Simulation summary

Q: What does PBEsol ΔSCF on r2SCAN+rVV10 geometries give for a C atom (bonded to 3 H and N; one of 2 alike) of intact adsorbed 1,3-dimethylimidazol-2-ylidene on amorphous SiO₂ surface at a coverage of 4.1 OH per nm² (coverage = 0.69/nm2) (remark: its lab check passed, but had no case like this; one small patch, and a learned potential made the glass; the surface is metastable, as it has a lower form; at best metastable, as a reacted form is lower)?
A: The C 1s XPS binding energy referred to the vacuum level of the surface before adsorption and calibrated to a single measured peak is 292.15 eV.

Task: estimate the rev-vdW-DF2//r2SCAN+rVV10 result for the reaction PH3(g) → PH2* + H* (dissociative adsorption; PH2 goes to the Ga atom and H to the As atom) at two bonded surface atoms (bare Ga and bare As) on clean GaAs(110) (1.35 nm² cell) (remark: not checked against measurements).
Answer: binding energy before reaction (negative if bound) -0.65 eV and energy of the product relative to the separated reactants -0.40 eV